DFT results

r2SCAN meta-GGA run on zirconium indium antimonide ZrInSb₂ [Amm2, orthorhombic] finished: volume = 25 A^3/atom
HISS+SOC run on cesium bromide CsBr₃ [R3̄m, rhombohedral], (112̄0) facet, 6.4 Å film finished: IP = 7.7 eV
BEEF-vdW run on Fe-Co-Ni-Pd compound FeCo₄NiPd₂ [Cm, monoclinic] (remark: doubtful: it includes the strain energy of another functional's geometry) finished: E_mix (ref. FeCo₄Pd₃ and FeCo₄Ni₃, both Pm) = 13.69 meV per atom
r²SCAN+rVV10 run on V-Cr-Ir compound V₄CrIr₅ [P4/mmm, tetragonal], (101) facet, 10.7 Å film (remark: doubtful: it includes the strain energy of another functional's geometry) finished: surface energy γ = 3.3 J/m²
WC run on Mg3ZnO4 [C2/m], neutral Zn interstitial, 32-atom cell, from the pure elements (remark: doubtful: it includes the strain energy of another functional's geometry) finished: formation energy = 5.5 eV
DFT (PBEsol) run on anti-ThCr2Si2-type La₂BiO₂, silver dopant on a bismuth site, 1 in 5 finished: electronic density of states near the Fermi level (within about 0.4 eV) = 0.199 states/eV per atom
r2SCAN meta-GGA run on Ni-Ga compound Ni₃Ga₇ [Im3̄m, cubic], neutral nickel vacancy defect, 40-atom cell finished: electronic density of states near the Fermi level (within about 0.4 eV) = 0.234 states/eV per atom
DFT (PBEsol) run on LaSnSbO6 [P312], (11-20) surface, 10.7 Å film finished: calculated band gap = 2.4 eV
DFT (PBEsol) run on Au-Zn-Ga compound Au₂ZnGa₂ [P3̄m1, trigonal], (0001) facet, 15.8 Å film (remark: doubtful: the k-mesh, or the interpolation on it, may be too coarse) finished: work function Φ = 4.5 eV
r²SCAN+SOC run on Sc-Rh-Pd compound Sc₂RhPd [P4/mmm, tetragonal], (110) facet, 11.3 Å film (remark: doubtful: it includes the strain energy of another functional's geometry) finished: surface energy γ = 1.4 J/m²
EAM (force field) run on Co-Ag compound Co₅Ag₃ [Cmmm, orthorhombic] finished: volume = 14 A^3/atom
HSE06 hybrid DFT run on Sr-Mg-In compound Sr₂MgIn₂ [P4/mbm, tetragonal], (100) facet, 7.9 Å film finished: electronic density of states near the Fermi level (within about 0.2 eV) = 0.616 states/eV per atom
HISS run on In₂Ga₃As₂Sb₃(100) surface [Imm2, orthorhombic], 4.3 Å film finished: electron affinity = 3.9 eV
r²SCAN+D3(BJ) run on ZrP₂O₆F₂ [P3̄m1, trigonal], two-dimensional crystal, 1 layer finished: calculated minimum direct band gap = 4.900 eV
r2SCAN meta-GGA run on Cr-Ir compound CrIr₅ [P4/mmm, tetragonal], (110) facet, 7.6 Å film finished: average nearest-neighbor distance = 2.620 angstrom, film thickness t from the outermost nuclear positions = 6.064 angstrom, closest atom–atom distance = 2.577 angstrom
HSE06 hybrid DFT run on hafnium nickel selenide Hf₆NiSe₂ [P6̄2m, hexagonal], (101̄0) facet, 12.7 Å film finished: work function Φ = 3.9 eV
HSE06 hybrid DFT run on Fr₂AsOF₅(100) surface [I4mm, tetragonal], 9.5 Å film finished: average nearest-neighbor distance = 2.083 angstrom, film thickness t from the outermost nuclear positions = 8.727 angstrom, closest atom–atom distance = 1.653 angstrom
r²SCAN+rVV10 run on Ba₂ScAsO₆ [Fm3̄m, cubic], tin dopant on an arsenic site, 1 in 4 finished: substitution energy = 0.5 eV
r2SCAN meta-GGA run on Ti-V-Fe compound Ti₂V₃Fe [R3̄m, rhombohedral], manganese dopant on a titanium site, 1 in 8 finished: length of lattice vector a = 4.989 angstrom, c-axis lattice parameter = 11.67 angstrom, average nearest-neighbor distance at the 16-coordinate dopant site = 2.910 angstrom, ΔV_atom/V_atom = -0.305 %
r2SCAN meta-GGA run on francium thallium iodide FrTl₃I₄ [Cmmm, orthorhombic], cadmium dopant on a thallium site (site 1 of 2), 1 in 12 finished: length of lattice vector a = 10.31 angstrom, b lattice parameter = 14.51 angstrom, c-axis lattice parameter = 5.096 angstrom, average nearest-neighbor distance at the 6-coordinate dopant site = 3.344 angstrom, ΔV_atom/V_atom = -1.341 %
DFT (PBEsol) run on U-Rh-Sn compound URhSn [P6̄2m, hexagonal], neutral tin vacancy defect, 27-atom cell finished: average outward movement of the atoms coordinating the defect site = 0.013 angstrom, maximum host-atom displacement = 0.215 angstrom
DFT (PBEsol) run on Co8Ga [I4/mmm], (001) surface, 7.0 Å film finished: electronic density of states near the Fermi level (within about 0.2 eV) = 1.125 states/eV per atom, spin polarization around the Fermi energy = -68.43 %, maximum spin magnetic moment on a single atom = 1.774 Bohr magnetons
DFT (PBEsol) run on K₃RbNa₂Ir₂Br₁₂ [Cm, monoclinic] finished: density = 4.106 g/cm3, average nearest-neighbor distance = 2.706 angstrom, length of lattice vector a = 18.90 angstrom, b lattice parameter = 7.258 angstrom, c-axis lattice parameter = 12.56 angstrom, lattice angle β of the conventional cell = 131.6 degrees
DFT-LDA run on Mg2Pd3Sn2 [R3m], neutral Mg-on-Pd antisite (site 1 of 3), 28-atom cell finished: electronic density of states near the Fermi level (within about 0.4 eV) = 0.384 states/eV per atom